When Na1 Np1 O7 P2 (space group C2) is calculated with HSE06 hybrid DFT, the computed minimum direct band gap is 3.29 eV.

We ran HSE06 hybrid DFT on Sr3PBr3 (space group I4132) and found that its computed minimum direct band gap is 2.74 eV and its computed SOC-corrected band gap is 2.71 eV.

When Ce1 P6 Si2 (space group Cmc2₁) is calculated with HSE06 hybrid DFT, the computed minimum direct band gap is 1.44 eV.

We ran r2SCAN+rVV10 on Au1 Rb3 Te2 (space group R-3c) and found that its computed minimum direct band gap is 2.43 eV and its computed SOC-corrected band gap is 2.18 eV.

We ran HSE06 hybrid DFT on Ba2 O6 Ta1 Tl1 (space group I4/m) and found that its computed minimum direct band gap is 3.99 eV, its computed SOC-corrected band gap is 3.70 eV and its computed smallest same-k valence-to-conduction gap with SOC is 4.00 eV.

When Mn1 O6 Ra2 Ta1 (space group I4/mmm) is calculated with HSE06 hybrid DFT, the computed minimum direct band gap is 2.94 eV and the computed SOC-corrected band gap is 2.73 eV.

When LiCm(CN₂)₂ (space group P2₁/m) is calculated with HSE06 hybrid DFT, the computed minimum direct band gap is 4.46 eV and the computed SOC-corrected band gap is 4.18 eV.

We ran HSE06 hybrid DFT on Cs2 K1 Te4 U1 (space group P2/m) and found that its computed minimum direct band gap is 1.04 eV.

We ran r2SCAN+rVV10 on C₈H₁₆CuF₆N₄O₄ (space group C2/c) and found that its computed minimum direct band gap is 1.87 eV.

When sodium rhodanide (space group Pnma) is calculated with HSE06 hybrid DFT, the computed minimum direct band gap is 5.44 eV and the computed SOC-corrected band gap is 5.34 eV.

When Ba1 Li1 O3 Y1 (space group Cmcm) is calculated with r2SCAN meta-GGA, the computed minimum direct band gap is 3.78 eV.

When K2PbNi(NO2)6 (space group Fm-3) is calculated with HSE06 hybrid DFT, the computed minimum direct band gap is 3.24 eV and the computed SOC-corrected band gap is 3.22 eV.

We ran HSE06 hybrid DFT on Cs1 O6 Pt1 Te1 (space group P312) and found that its computed minimum direct band gap is 1.19 eV.

When Ac1 K3 O9 Pu2 (space group P3m1) is calculated with HSE06 hybrid DFT, the computed minimum direct band gap is 2.90 eV.

We ran HSE06 hybrid DFT on Ho2 Mg1 Se4 (space group Fd-3m) (remark: 4f levels left out) and found that its computed minimum direct band gap is 2.14 eV.

We ran HSE06 hybrid DFT on O4 Rb4 Ru1 (space group C2/m) and found that its computed minimum direct band gap is 2.12 eV.